Simulation summary

Formula; Symmetry; Method; Result
Ni10MgSc; Pmmm; r2SCAN meta-GGA; "mean Bader charge (Sc) 1.68 e; mean Bader charge (Mg) 1.63 e; mean Bader charge (Ni) -0.33 e"
Mg3AuZn8; R3m; r2SCAN meta-GGA; "mean Bader charge (Mg) 1.58 e; mean Bader charge (Au) -1.02 e; mean Bader charge (Zn) -0.47 e"
NiFeLaAs2; I-4m2; r2SCAN meta-GGA; "mean Bader charge (La) 1.55 e; mean Bader charge (Fe) 0.44 e; mean Bader charge (Ni) -0.07 e; mean Bader charge (As) -0.96 e"
Al2Co4La3; C2/m; r2SCAN meta-GGA; "mean Bader charge (La) 1.20 e; mean Bader charge (Co) -1.25 e; mean Bader charge (Al) 0.70 e"
RuYbB4; Pbam; r2SCAN meta-GGA; "mean Bader charge (Yb) 1.57 e; mean Bader charge (Ru) 0.09 e; mean Bader charge (B) -0.41 e"
GaFe3B; C2/m; r2SCAN meta-GGA; "mean Bader charge (Fe) 0.24 e; mean Bader charge (Ga) -0.05 e; mean Bader charge (B) -0.67 e"
RuRb3H7; Fmm2; r2SCAN meta-GGA; "mean Bader charge (Rb) 0.80 e; mean Bader charge (Ru) 0.42 e; mean Bader charge (H) -0.40 e"
ZnMg30CuO32; P4/mmm; r2SCAN+U; "mean Bader charge (Cu) 1.16 e; mean Bader charge (Mg) 1.74 e; mean Bader charge (Zn) 1.30 e; mean Bader charge (O) -1.71 e"